{"compound": "bare Ru(0001) vs. a-HfO2 (6.7 OH/nm²)", "system": "initial uptake of HfCl4 after the inhibitor benzaldehyde (100 Pa; a full layer wherever it stays), precursor at 10 Pa", "method": "transition-state theory on r²SCAN+rVV10 (no better than guessing on published processes)", "remark": "this method missed its lab check on sticking probabilities; first steps on ideal surfaces, not a film's selectivity; one patch of a glass that a learned potential made; the limits are for a further step that takes 1 s or no time; this approach missed its lab check on selectivity; uptake on HfO2 may be too high; uptake on Ru(0001) may be too high", "log10 uptake-rate ratio, Ru(0001) over HfO2, at 150 °C (lower bound)": -2.8, "log10 uptake-rate ratio, Ru(0001) over HfO2, at 250 °C (lower bound)": -4.7, "log10 uptake-rate ratio, Ru(0001) over HfO2, at 350 °C (lower bound)": -6.7, "upper estimate of log10 of the uptake rate on Ru(0001) relative to HfO2 at 150 °C": 0.0, "upper estimate of log10 of the uptake rate on Ru(0001) relative to HfO2 at 250 °C": -3.1, "upper estimate of log10 of the uptake rate on Ru(0001) relative to HfO2 at 350 °C": -3.3}